With r2SCAN+rVV10, from the Fermi surface, we obtain for Bi3PS2 (C2/c, #15) a mean plasma frequency of 4.99 eV. With r2SCAN, from the Fermi surface, we obtain for Ca2Ni2In (C2/c, #15) a mean plasma frequency of 2.77 eV. With r2SCAN+rVV10, from the Fermi surface, we obtain for Sc5Tl2Bi2 (Cmce, #64) a mean plasma frequency of 1.03 eV. With r2SCAN+rVV10, from the Fermi surface, we obtain for KBi2 (Fd-3m) a mean plasma frequency of 6.82 eV. Calculations on V3B4 (Immm, #71) with r2SCAN, from the Fermi surface yield a mean plasma frequency of 4.85 eV. Calculations on ScZrSn (P4/nmm, #129) with r2SCAN, from the Fermi surface yield a mean plasma frequency of 2.72 eV. Calculations on CrB-type ScGa with r2SCAN, from the Fermi surface yield a mean plasma frequency of 3.52 eV. With r2SCAN, from the Fermi surface, we obtain for Hf2Ge (I4/mcm, #140) a mean plasma frequency of 3.78 eV. Calculations on Hg3AsF6 (P-31m, #162) with r2SCAN+rVV10, from the Fermi surface yield a mean plasma frequency of 5.86 eV. With r2SCAN, from the Fermi surface, we obtain for In4PS8 (F-43m, #216) a mean plasma frequency of 2.18 eV. With r2SCAN, from the Fermi surface, we obtain for Ta2Se3 (P2_1/m, #11) a mean plasma frequency of 2.03 eV. Calculations on Zr4RhAg (P4/mmm, #123) with r2SCAN, from the Fermi surface yield a mean plasma frequency of 3.57 eV. With r2SCAN, from the Fermi surface, we obtain for HfNiAu (P-6m2, #187) a mean plasma frequency of 5.34 eV. Calculations on Ta2Ge (I4/mcm, #140) with r2SCAN, from the Fermi surface yield a mean plasma frequency of 3.61 eV. Calculations on Ba4TiNb9O18 (P4/mmm, #123) with r2SCAN, from the Fermi surface yield a mean plasma frequency of 2.70 eV. With r2SCAN, from the Fermi surface, we obtain for Pd4Si (I4/m, #87) a mean plasma frequency of 5.60 eV. Calculations on Ca2CoIn8 (P4/mmm) with r2SCAN, from the Fermi surface yield a mean plasma frequency of 3.60 eV. Calculations on Ti4ZnN2 (Cmcm) with r2SCAN, from the Fermi surface yield a mean plasma frequency of 3.02 eV. Calculations on alpha-ZrSi (Pnma) with r2SCAN, from the Fermi surface yield a mean plasma frequency of 2.85 eV. Calculations on Nb5Se2 (I4/mmm) with r2SCAN, from the Fermi surface yield a mean plasma frequency of 4.05 eV. With r2SCAN+rVV10, from the Fermi surface, we obtain for NiPdTe (Pnma, #62) a mean plasma frequency of 3.57 eV. With r2SCAN, from the Fermi surface, we obtain for Y5SbSe4 (Immm) a mean plasma frequency of 5.01 eV. Calculations on NbO (Pm-3m) with r2SCAN, from the Fermi surface yield a mean plasma frequency of 5.25 eV. Calculations on Ag3In2 (P-3m1, #164) with r2SCAN, from the Fermi surface yield a mean plasma frequency of 6.50 eV. With r2SCAN, from the Fermi surface, we obtain for Hf2O (P-31m) a mean plasma frequency of 2.63 eV. With r2SCAN+rVV10, from the Fermi surface, we obtain for Hf3N (P6322) a mean plasma frequency of 2.05 eV. With r2SCAN, from the Fermi surface, we obtain for Sc3SiC (Pm-3m, #221) a mean plasma frequency of 3.15 eV. With r2SCAN+rVV10, from the Fermi surface, we obtain for Nb5Se4 (I4/m, #87) a mean plasma frequency of 3.12 eV. With r2SCAN+rVV10, from the Fermi surface, we obtain for LiSb4Te7 (P3m1, #156) a mean plasma frequency of 1.48 eV. Calculations on Cu2PSe4 (I-42m, #121) with r2SCAN, from the Fermi surface yield a mean plasma frequency of 2.32 eV. Calculations on Nd2Ni2Cd (P4/mbm, #127) with r2SCAN, from the Fermi surface yield a mean plasma frequency of 3.44 eV. With r2SCAN, from the Fermi surface, we obtain for RbIr4Sb12 (Im-3, #204) a mean plasma frequency of 1.89 eV.